First-principles data

Within HSE06, a substitutional Co atom (Co_Ge) in alpha-germanium (at the measured lattice, charge 0, spin 1/2, about C3v symmetry, nucleus: Ge with 4 Ge at 2.44 to 2.45 Å, 6.17 Å from the atom with the most spin, mean of 3 alike) (remark: may be spin-contaminated; the isotropic part lacks core polarization) is found to have a ⁷³Ge hyperfine principal value A1 (ordered by increasing magnitude) of -8.93 MHz, a principal HFCC A(⁷³Ge), intermediate in magnitude of -9.20 MHz and a principal ⁷³Ge HFCC of greatest magnitude of -10.4 MHz.